Calculations on the As–Cl complex (As_Si–Cl_C) in 4H-silicon carbide (hh configuration (C at an h site, Si at an h site), magnetic moment 1 μB in charge state +1 and 0 μB in charge state 0) with DFT (r2SCAN) (remark: depends on the cell's size) yield a configuration-coordinate difference ΔQ between the q = +1 and q = 0 equilibrium geometries of 0.95 amu^½ Å and a maximum atomic displacement between charge states +1 and 0 of 0.13 Å.